Simulation summary

* F at the Σ3 (111) symmetric tilt boundary about [1$\bar{1}$0] in bcc W, interstitial solute, N/A = 1.44 nm⁻²: LAK + Landauer transport (remark: the same calculation in r2SCAN missed its lab check on pure metals' clean boundaries; may not be converged) ΔRA relative to the clean boundary -0.13 fΩ m², resistance-area product 1.54 fΩ m², mean electron reflection probability 53.2 %, specific Landauer conductance (per unit area) 0.3450 ×10¹⁵ S/m²